LC-ωPBE-D3(BJ)/SMD//B3LYP-D4 run on Si–N bond-breaking reaction between H2F3⁻ and a cluster mimicking silicon nitride (Si(NH2)3-NH2) under aqueous conditions, with 3 extra explicit water molecules and 1 M etchant, via an associative route (remark: this method missed its lab check) finished: Gibbs energy change ΔG for forming the prereaction complex from the separated reactants at 25 °C = -8.3 kJ/mol, Gibbs free energy of the first transition state (Si-F bond formation) relative to the separated reactants at 25 °C = 10.3 kJ/mol, G_rel of the intermediate (adduct, 25 °C, separated reactants as reference) = -42.8 kJ/mol, Gibbs free energy of TS2 (Si–N bond cleavage with H transfer) relative to the separated reactants at 25 °C = -15.1 kJ/mol, relative Gibbs energy of the post-reaction complex (25 °C, separated reactants as zero) = -84.6 kJ/mol